formula & symmetry & theory & result \\
\hline
HfLi2Mg3O12W2 & R3 & r2SCAN+U & crystal density 6.46 g/cm³; formation energy with respect to competing phases 35 meV per atom \\
Sn2Nb2O7 & C2/c & r2SCAN+rVV10 & crystal density 5.84 g/cm³; crystal binding energy relative to isolated atoms 6.08 eV/atom \\